Computed values

HfFeSb in P-62m was studied in r2SCAN, where its n(Hf 5d) per atom summed over filled states equals 3.4, its E_F-referenced center of mass of the occupied Hf 5d partial DOS equals -2.94 eV, its n(Fe 3d) per atom summed over filled states equals 6.9, its E_F-referenced center of mass of the occupied Fe 3d partial DOS equals -2.52 eV, its n(Sb 5s) per atom summed over filled states equals 1.4 and its E_F-referenced center of mass of the occupied Sb 5s partial DOS equals -11.26 eV.